DFT results

* Zn8AuZr3 (space group R3m), Au-197 Mossbauer data: r2SCAN Au quadrupole splitting -0.07 mm/s, EFG tensor eigenvalue V_zz for Au -0.61 ×10²¹ V/m², η_Q(Au) 0.00
* Ir2La6SeS3 (space group C2/m), Ir-193 Mossbauer data: r2SCAN+rVV10 Ir quadrupole splitting -2.40 mm/s, EFG tensor eigenvalue V_zz for Ir -14.8 ×10²¹ V/m², η_Q(Ir) 0.57
* AlAu2Sc (space group P63/mmc), Au-197 Mossbauer data: r2SCAN Au quadrupole splitting -0.08 mm/s, EFG tensor eigenvalue V_zz for Au -0.72 ×10²¹ V/m², η_Q(Au) 0.00
* AuSc4SiC2 (space group P-6m2), Au-197 Mossbauer data: r2SCAN Au quadrupole splitting 2.84 mm/s, EFG tensor eigenvalue V_zz for Au 26.8 ×10²¹ V/m², η_Q(Au) 0.00
* AuCuBaGe2 (space group I-4m2), Au-197 Mossbauer data: r2SCAN Au quadrupole splitting 0.14 mm/s, EFG tensor eigenvalue V_zz for Au 1.35 ×10²¹ V/m², η_Q(Au) 0.00
* Au2Cu2Mn (space group C2/m), Au-197 Mossbauer data: r2SCAN Au quadrupole splitting -0.68 mm/s, EFG tensor eigenvalue V_zz for Au -6.46 ×10²¹ V/m², η_Q(Au) 0.04
* Ho2Au2Sn (space group P42/mnm), 197Au Mössbauer spectrum: r2SCAN Au quadrupole splitting -1.05 mm/s, EFG tensor eigenvalue V_zz for Au -9.59 ×10²¹ V/m², η_Q(Au) 0.41
* Au4Cu4Pd5 (space group I4/m), Au-197 Mossbauer data: r2SCAN Au quadrupole splitting 0.63 mm/s, EFG tensor eigenvalue V_zz for Au 5.67 ×10²¹ V/m², η_Q(Au) 0.55
* ZnAuAgCu (space group I-4m2), Au-197 Mossbauer data: r2SCAN Au quadrupole splitting 0.32 mm/s, EFG tensor eigenvalue V_zz for Au 3.01 ×10²¹ V/m², η_Q(Au) 0.00
* Zn6AuPt (space group R-3m), Au-197 Mossbauer data: r2SCAN Au quadrupole splitting 0.09 mm/s, EFG tensor eigenvalue V_zz for Au 0.82 ×10²¹ V/m², η_Q(Au) 0.00
* AuYCaS3 (space group Cmcm), Au-197 Mossbauer data: r2SCAN Au quadrupole splitting 1.71 mm/s, EFG tensor eigenvalue V_zz for Au 14.7 ×10²¹ V/m², η_Q(Au) 0.78
* Ga2Au2Mg2Sr (space group R-3m), Au-197 Mossbauer data: r2SCAN Au quadrupole splitting 1.81 mm/s, EFG tensor eigenvalue V_zz for Au 17.1 ×10²¹ V/m², η_Q(Au) 0.00
* Al11IrY (space group C2/m), Ir-193 Mossbauer data: r2SCAN Ir quadrupole splitting 0.81 mm/s, EFG tensor eigenvalue V_zz for Ir 5.21 ×10²¹ V/m², η_Q(Ir) 0.24
* IrRh3La2Ge4 (space group P-4m2), Ir-193 Mossbauer data: r2SCAN Ir quadrupole splitting 0.83 mm/s, EFG tensor eigenvalue V_zz for Ir 5.37 ×10²¹ V/m², η_Q(Ir) 0.00
* IrTi6Te2 (space group P-62m), Ir-193 Mossbauer data: r2SCAN Ir quadrupole splitting 5.60 mm/s, EFG tensor eigenvalue V_zz for Ir 36.3 ×10²¹ V/m², η_Q(Ir) 0.00
* AuCuZr2 (space group Pmma), Au-197 Mossbauer data: r2SCAN Au quadrupole splitting -1.46 mm/s, EFG tensor eigenvalue V_zz for Au -12.9 ×10²¹ V/m², η_Q(Au) 0.65